a-HfO2 with a surface OH coverage of 6.7 per nm², reaction Ge2H6 → Ge2H5* + H* (with the H going to the surface's O), 1.19 nm² cell, gas at 10 Pa by transition-state theory on rev-vdW-DF2//r2SCAN+rVV10 (remark: this method missed its lab check on sticking probabilities; one patch of a glass that a learned potential made; other bonds change too; with estimated vibrations) -> log10 of the rate constant of the reaction from the adsorbed state in s⁻¹ (250 °C) 5.3
clean W(110) surface, reaction HfCp2Cl2 → C10H9Cl2Hf* + H* (by C-H scission; HfCp2Cl2 = dichlorobis(cyclopentadienyl)hafnium) at a full inhibitor layer of butanethiol (bound by BuSH → C4H9S* + ½ H2; 6.1 per nm²), 1.48 nm² cell, gas at 10 Pa by transition-state theory on r2SCAN+rVV10 (remark: not checked against measurements; from a constrained structure, not a true saddle; the inhibitors move aside, over an unknown barrier; with estimated vibrations) -> log10 of the prefactor of the reaction from the adsorbed state in s⁻¹ (250 °C) 12.0, log10 of the rate constant of the reaction from the adsorbed state in s⁻¹ (250 °C) -51.9
clean TiN(100) surface, reaction C6H18NSi2* → CH3* + C5H15NSi2* at a full inhibitor layer of hexamethyldisilazane (bound by SiMe3(NHSiMe3) → Si2C6H18N* + ½ H2; 1.7 per nm²), 1.78 nm² cell by transition-state theory on r2SCAN+rVV10 (remark: this method missed its lab check on layers' densities and losses; an unconfirmed saddle; the saddle may be that of another motion; with estimated vibrations) -> Arrhenius activation energy of the forward reaction (250 °C) 1.60 eV, log10 of the prefactor of the forward reaction in s⁻¹ (250 °C) 13.5, log10 of the rate constant of the forward reaction in s⁻¹ (250 °C) -1.9, log10 of the forward rate per site in s⁻¹, ignoring the reverse reaction (250 °C) -1.9
a-SiO2 with a surface OH coverage of 4.1 per nm², reaction O-H* + Mo(MeCp)(CO)2(NO) → O-Mo(CO)2(NO)* + MeCpH (Mo(MeCp)(CO)2(NO) = dicarbonyl(methylcyclopentadienyl)(nitrosyl)molybdenum) at a full inhibitor layer of bis(dimethylamino)dimethylsilane (bound by SiMe2(NMe2)2 + H* → SiC4H12N* + C2H7N; 2.1 per nm²), less one molecule per cell,, 1.45 nm² cell by optB88-vdW//r2SCAN+rVV10 (remark: not checked against measurements; a higher saddle may lie on the way; an unconfirmed saddle; one patch of a glass that a learned potential made; the reference layer relaxed to a lower form; the slab has a lower form) -> transition-state energy (relative to the separated reactants) 0.72 eV, activation barrier (from the adsorbed state) 1.74 eV, shift of the transition-state energy by the inhibitor (inhibited less uninhibited surface, each at its best site) 0.30 eV
Ru(0001), with a quarter layer of O in hcp hollows (2×2), (cyclopentadienyl)tris(dimethylamido)hafnium adsorbed, 1.01 nm² cell by optB88-vdW//r2SCAN+rVV10 (remark: not checked against measurements; crowded by its periodic images; the adsorbed molecule has a nearly broken bond) -> molecular adsorption energy (negative if bound) -2.19 eV